Simulation summary

With r2SCAN, we obtain for the (11-20) surface of wurtzite InSb (4.6 Å thick film) a mean distance to the nearest neighbour of 2.788 Å, a distance between the film's outermost nuclei of 2.911 Å and a shortest distance between two atoms of 2.788 Å.
Calculations on an indium substitutional on zinc in tetragonal BaZnSbF (P4/nmm) (on 1 of 8 sublattice sites) with PBE (remark: doubtful) yield a net spin moment of the cell of 0.495 μB and a largest spin moment on one atom of 0.068 μB.
Calculations on the (100) surface of SrLaCuO4 (I4mm) (9.5 Å film) with vdW-DF-cx yield a density of states within about 0.2 eV of the Fermi level of 0.267 states/eV per atom.
Calculations on neutral nickel on the niobium site in cubic NbNiSi (F-43m) (24-atom simulation cell) with PBEsol yield a mean outward shift of the defect site's first shell of neighbours of 0.065 Å and a largest shift of a host atom of 0.127 Å.